{"compound": "amorphous SiO₂ with 4.1 OH/nm²", "system": "reaction [C8H17O3P]H* + Hf(NMe2)4 → [C8H17O3P]Hf(NMe2)3* + HNMe2 (Hf(NMe2)4 = tetrakis(dimethylamido)hafnium) at a full inhibitor layer of octylphosphonic acid (bound by OctPO3H2 + OH* → PC8H18O3* + H2O; 4.1 per nm²), 1.45 nm² supercell", "method": "r2SCAN+rVV10", "remark": "one patch of a glass that a learned potential made; the slab has a lower form", "Bader charge on the reacting O atom in the transition state [e]": -1.55, "Bader charge on the reacting H atom in the transition state [e]": 0.49, "Bader charge on the reacting Hf atom in the transition state [e]": 2.39, "Bader charge on the reacting N atom in the transition state [e]": -1.21}
{"compound": "native oxide of molybdenum, modeled as amorphous MoO₃ with 4.1 OH per nm²", "system": "reaction Ru(tmm)(CO)3 → Ru(tmm)(CO)2* + CO (Ru(tmm)(CO)3 = tricarbonyl(trimethylenemethane)ruthenium) at a full inhibitor layer of butylphosphonic acid (bound by BuPO3H2 + OH* → PC4H10O3* + H2O; 3.4 per nm²), cell footprint 1.46 nm², gas pressure set to 10 Pa", "method": "transition-state theory on optB88-vdW//r2SCAN+rVV10", "remark": "not checked against measurements; a structure isn't fully relaxed; from a constrained structure, not a true saddle; one patch of a glass that a learned potential made; with estimated vibrations", "log10 of the net rate per site in s⁻¹ at 150 °C, ignoring competing reactions": -18.5, "log10 of the net rate per site in s⁻¹ at 250 °C, ignoring competing reactions": -14.9, "log10 of the net rate per site in s⁻¹ at 350 °C, ignoring competing reactions": -12.4}
{"compound": "bare Ru(0001)", "system": "reaction Ru(tmm)(CO)3 → C7H5O3Ru* + H* (by C-H scission; Ru(tmm)(CO)3 = tricarbonyl(trimethylenemethane)ruthenium) at a full inhibitor layer of butyltrihydroxysilane (bound by Si(nBu)(OH)3 → SiC4H11O3* + ½ H2; 5.1 per nm²), less one molecule per cell,, 1.57 nm² cell", "method": "optB88-vdW//r2SCAN+rVV10", "remark": "not checked against measurements; the reference layer relaxed to a lower form", "ΔE_rxn (separated reactants → adsorbed products) [eV]": 0.43}
{"compound": "bare cubic TaN(100), distorted", "system": "reaction Hf(NMe2)4 → C8H23HfN4* + H* (by C-H scission, on the surface's metal atoms; Hf(NMe2)4 = tetrakis(dimethylamido)hafnium) at a full inhibitor layer of ethanol (bound by EtOH → C2H5O* + ½ H2; 7.8 per nm²), less one molecule per cell,, 1.54 nm² cell", "method": "r2SCAN+rVV10", "remark": "the ideal slab's distortion is peculiar to this cell", "Bader charge on the reacting C atom in the transition state [e]": 0.60, "Bader charge on the reacting H atom in the transition state [e]": -0.38}
{"compound": "aminated m-HfO₂(001) slab carrying bridge-bonded NH₂ (3.8 nm⁻²) and bridge-bonded OH (3.8 nm⁻²)", "system": "reaction N-H* + MoO2Cl2 → N-MoO2Cl* + HCl, cell footprint 1.06 nm², gas pressure set to 10 Pa", "method": "transition-state theory on r2SCAN+rVV10", "remark": "this method missed its lab check on sticking probabilities; a higher saddle may lie on the way; the slab has a lower form", "Arrhenius activation energy Ea with the adsorbed state as initial state, T = 250 °C [eV]": 0.95, "log10(ν / s⁻¹) of the reaction out of the adsorbed state at 250 °C": 12.5, "log10 of the first-order rate constant for reaction of the adsorbed species, in s⁻¹, at 250 °C": 3.4, "log10(k_rev/s⁻¹) at 250 °C": 8.9, "log10 of the reaction probability per surface collision at 250 °C": 0.0}
{"compound": "bare TiN(100)", "system": "reaction HfCl4 → HfCl3* + Cl* at a full inhibitor layer of aniline (bound by aniline → C6H6N* + ½ H2; 4.5 per nm²), less one molecule per cell,, 1.78 nm² cell, gas at 10 Pa", "method": "transition-state theory on optB88-vdW//r2SCAN+rVV10", "remark": "not checked against measurements; from a constrained structure, not a true saddle; the top may be a constrained point on the way into the layer; with estimated vibrations", "log10(k_rev/s⁻¹) at 250 °C": -9.9, "log10 of the reaction probability per surface collision at 250 °C": -2.8}
{"compound": "Mo(110), with half a layer of O in threefold hollows (2×1)", "system": "reaction MoCl5 → MoCl4* + Cl* at a full inhibitor layer of butanethiol (bound by BuSH → C4H9S* + ½ H2; 5.0 per nm²), 1.82 nm² cell", "method": "optB88-vdW//r2SCAN+rVV10", "remark": "not checked against measurements; includes a rearrangement of the surface", "ΔE_rxn (separated reactants → adsorbed products) [eV]": -0.65}
{"compound": "amorphous Si3N4 with 4.3 F and 4.3 NH per nm²", "system": "reaction N-H* + Mo(PhEt)2 → N-Mo(PhEt)(PhEt·H)* (Mo(PhEt)2 = bis(ethylbenzene)molybdenum), 1.16 nm² cell", "method": "ωB97M-V//r2SCAN+rVV10", "remark": "not checked against measurements; a structure isn't fully relaxed; its edge-sharing tetrahedra may be unusually reactive; one patch of a glass that a learned potential made; the slab has a lower form", "ΔE_rxn (separated reactants → adsorbed products) [eV]": 0.33}
{"compound": "amorphous TiO2 with 4.1 OH per nm²", "system": "reaction O-H* + Ru(dmpd)2 → O-Ru(dmpd)* + Hdmpd (Ru(dmpd)2 = bis(2,4-dimethylpentadienyl)ruthenium), 1.46 nm² cell, gas at 10 Pa", "method": "transition-state theory on HSE06-D3(BJ)//r2SCAN+rVV10", "remark": "r2SCAN+rVV10 missed its lab check on sticking probabilities; an upper limit; one patch of a glass that a learned potential made", "log10 of the net rate per site in s⁻¹ at 150 °C, ignoring competing reactions": 0.3, "log10 of the net rate per site in s⁻¹ at 250 °C, ignoring competing reactions": 3.4, "log10 of the net rate per site in s⁻¹ at 350 °C, ignoring competing reactions": 3.1}
{"compound": "H-capped germanium (100)-(2×1) surface, one H on each atom of the dimers", "system": "reaction Ge-H* + MoOCl4 → Ge-MoOCl3* + HCl, 1.28 nm² supercell", "method": "r2SCAN+rVV10", "H–Cl separation at the saddle point for the bond that forms [Å]": 1.58, "Mo–Ge separation at the saddle point for the bond that forms [Å]": 2.88, "dTS(Ge–H) of the bond cleaved in the reaction [Å]": 1.85, "lower bound on ν_imag of the transition state [1/cm]": 104}
{"compound": "clean C54-TiSi₂(001) surface", "system": "reaction Hf(NMe2)4 → C8H23HfN4* + H* (by C-H scission; Hf(NMe2)4 = tetrakis(dimethylamido)hafnium) at a full inhibitor layer of ethanol (bound by EtOH → C2H5O* + H*; 5.1 per nm²), less one molecule per cell,, 1.57 nm² supercell", "method": "rev-vdW-DF2//r2SCAN+rVV10", "remark": "not checked against measurements; a product has no bond to the surface, and might desorb; the inhibitors move aside, over an unknown barrier; the slab has a lower form", "ΔE_rxn (separated reactants → adsorbed products) [eV]": 1.09}
{"compound": "amorphous Al₂O₃ with 7.2 OH/nm² after ruthenocene reacts as O-H* + RuCp2 → O-Ru(C₅H₅)* + CpH", "system": "reaction Ru(C5H5)* + H2 → RuH(C5H5)* + H* (with that H on an atom that held the fragment), 1.11 nm² supercell", "method": "optB88-vdW//r2SCAN+rVV10", "remark": "not checked against measurements; one patch of a glass that a learned potential made; the slab has a lower form", "ETS − E(separated reactants) [eV]": 0.92, "ΔE_rxn (separated reactants → adsorbed products) [eV]": 0.29}
{"compound": "clean W(110)", "system": "reaction MoCl5 → MoCl4* + Cl* at a full inhibitor layer of imidazole (bound by imidazole → C3H3N2* + ½ H2; 6.1 per nm²), 1.48 nm² supercell", "method": "optB88-vdW//r2SCAN+rVV10", "remark": "not checked against measurements; the inhibitors move aside, over an unknown barrier", "ETS − E(separated reactants) [eV]": -1.25, "TS energy on the inhibited surface relative to that on the uninhibited surface, each at its best site [eV]": 4.74}
{"compound": "amorphous WO₃ with 4.1 × 10¹⁴ OH/cm² (model of W native oxide)", "system": "reaction C6H11* + H2 → C6H12 + H* at a full inhibitor layer of 3-hexyne (bound by hexyne + H* → C6H11*; 2.7 per nm²), cell footprint 1.46 nm², gas pressure set to 10 Pa", "method": "transition-state theory on rev-vdW-DF2//r2SCAN+rVV10", "remark": "r2SCAN+rVV10 missed its lab check on layers' densities and losses; an approximate top, which may be no true saddle; one patch of a glass that a learned potential made; with estimated vibrations", "log10 of the first-order rate constant for reaction of the adsorbed species, in s⁻¹, at 250 °C": -13.4}
{"compound": "clean Cu(111)", "system": "bis(cyclopentadienyl)dimethylhafnium adsorbed on a full inhibitor layer of acetic acid (bound by AcOH → C2H3O2* + ½ H2; 6.7 per nm²), less one molecule per cell,, 1.48 nm² supercell", "method": "optB88-vdW//r2SCAN+rVV10", "remark": "not checked against measurements", "energy change on adsorption of the intact molecule (negative if bound) [eV]": -0.74}
{"compound": "disordered RuO₂ on Ru(0001) with an OH density of 3.8 nm⁻² (ruthenium native-oxide model)", "system": "bis(ethylcyclopentadienyl)ruthenium adsorbed on a full inhibitor layer of bis(dimethylamino)dimethylsilane (bound by SiMe2(NMe2)2 + H* → SiC4H12N* + C2H7N; 1.9 per nm²), cell footprint 1.57 nm², gas pressure set to 10 Pa", "method": "transition-state theory on optB88-vdW//r2SCAN+rVV10", "remark": "not checked against measurements; its electronic state is in doubt; one patch of a glass that a learned potential made; with estimated vibrations", "log10 θ_mol,eq (fractional, non-reactive) at 250 °C": -5.5}